- gas-phase reaction Be(NH2)2 → Be(NH2) + NH2: ωB97M-V//PBE0-D3(BJ) (remark: not checked against measurements) bond strength as the dissociation enthalpy at T = 298 K 500.5 kJ mol⁻¹, free energy change ΔG for the reaction at 298 K, 1 bar 453 kJ mol⁻¹, free energy change ΔG for the reaction at 500 K, 1 bar 422 kJ mol⁻¹, free energy change ΔG for the reaction at 700 K, 1 bar 391 kJ mol⁻¹
- gas-phase reaction SiPhCl3 → SiCl3 + Ph: r2SCAN-D4//PBE0-D3(BJ) (remark: not checked against measurements) bond strength as the dissociation enthalpy at T = 298 K 390.4 kJ mol⁻¹
- gas-phase reaction ZnHI → ZnH + I: r2SCAN-D4//PBE0-D3(BJ) bond strength as the dissociation enthalpy at T = 298 K 328.1 kJ mol⁻¹
- the gas-phase reaction MoCl5(OMe2) → MoCl5 + Me2O: ωB97M-V//PBE0-D3(BJ) in PySCF (remark: this method missed its lab check) bond strength as the dissociation enthalpy at T = 298 K 66.3 kJ mol⁻¹
- gas-phase reaction As(SiMe3)Cl2 → AsCl2 + SiMe3: r2SCAN-D4//PBE0-D3(BJ) bond strength as the dissociation enthalpy at T = 298 K 246.1 kJ mol⁻¹
- the gas-phase reaction Mg(acac)2(NCMe) → Mg(acac)2 + MeCN, NCMe: acetonitrile, acac: acetylacetonato: ωB97M(2)//PBE0-D3(BJ) (remark: not checked against measurements) bond strength as the dissociation enthalpy at T = 298 K 28.8 kJ mol⁻¹
- gas-phase reaction WF6(OH2) → WF6 + H2O: CCSD(T)//PBE0-D3(BJ) (remark: a ligand is only loosely held) bond strength as the dissociation enthalpy at T = 298 K 3.1 kJ mol⁻¹
- the gas-phase reaction BiEtCl2 → BiCl2 + Et: ωB97M(2)//PBE0-D3(BJ) (remark: not checked against measurements) bond strength as the dissociation enthalpy at T = 298 K 207.0 kJ mol⁻¹
- gas-phase reaction Ge(GeH3)Cl3 → GeCl3 + GeH3: r2SCAN-D4//PBE0-D3(BJ) bond strength as the dissociation enthalpy at T = 298 K 260.7 kJ mol⁻¹
- gas-phase reaction Ti(NMe2)3(dmae) → Ti(NMe2)3 + dmae, dmae: 2-dimethylaminoethoxo: CCSD(T)//PBE0-D3(BJ) (remark: not checked against measurements) bond strength as the dissociation enthalpy at T = 298 K 474.5 kJ mol⁻¹
- gas-phase reaction WCl3(NH2)3 → WCl2(NH2)3 + Cl: CCSD(T)//PBE0-D3(BJ) bond strength as the dissociation enthalpy at T = 298 K 231.7 kJ mol⁻¹
- gas-phase reaction Ni(hfac)2 → Ni(hfac) + hfac, hfac: hexafluoroacetylacetonato: r2SCAN-D4//PBE0-D3(BJ) (remark: not checked against measurements; a ground state's spin is unsure) bond strength as the dissociation enthalpy at T = 298 K 391.5 kJ mol⁻¹
- gas-phase reaction Si(CF3)(NMe2)3 → Si(NMe2)3 + CF3: ωB97M(2)//PBE0-D3(BJ) bond strength as the dissociation enthalpy at T = 298 K 396.0 kJ mol⁻¹
- the gas-phase reaction Co(MeCp)(C4H6) → Co(C4H6) + MeCp, C4H6: butadiene: ωB97M(2)//PBE0-D3(BJ) (remark: not checked against measurements; far from the other functionals; a ground state's spin is unsure) bond strength as the dissociation enthalpy at T = 298 K 596.9 kJ mol⁻¹
- gas-phase reaction Bi(nPr)Cl2 → BiCl2 + nPr: r2SCAN-D4//PBE0-D3(BJ) (remark: not checked against measurements) bond strength as the dissociation enthalpy at T = 298 K 182.3 kJ mol⁻¹
- the gas-phase reaction CuCp2 → CuCp + Cp: PBE0-D3(BJ) (remark: not checked against measurements) bond strength as the dissociation enthalpy at T = 298 K 205.8 kJ mol⁻¹, entropy change of the reaction at 298 K and 1 bar 156 J/(mol K)